trigonal BaMgAg₂Al₂ [#164]; hybrid DFT (HSE06); formation enthalpy: -0.23 eV per atom
orthorhombic RbAsH₂ [#44]; DFT-LDA; formation enthalpy: -0.36 eV per atom
rhombohedral VMoF₆ [#148]; DFT (PBEsol); formation enthalpy: -2.51 eV per atom
cubic YAg₄In [#216]; revTPSS (remark: doubtful: it includes the strain energy of another functional's geometry); formation enthalpy: -0.26 eV per atom
trigonal RaMgPH [#156]; PBEsol+SOC (remark: doubtful: it includes the strain energy of another functional's geometry); formation enthalpy: -0.73 eV per atom
tetragonal MgGa₂Ge [#123]; PBEsol+D3(BJ); formation enthalpy: -0.10 eV per atom
cubic ScHfAl₄ [#216]; vdW-DF-cx; formation enthalpy: -0.47 eV per atom
tetragonal NaAlS₂ [#115]; PET-OMAD-S (machine-learned potential); formation enthalpy: -1.15 eV per atom
orthorhombic ZnSb₂ [#33]; AM05; formation enthalpy: 0.01 eV per atom
NaCd2GaSe4 [I-4]; r²SCAN+rVV10 (remark: doubtful: it includes the strain energy of another functional's geometry); formation enthalpy: -0.82 eV per atom
hexagonal Li₃Zn [#187]; hybrid DFT (HSE06); formation enthalpy: -0.03 eV per atom
orthorhombic Ba₃SrSbBr₅ [#44]; DFT (r2SCAN); formation enthalpy: -2.31 eV per atom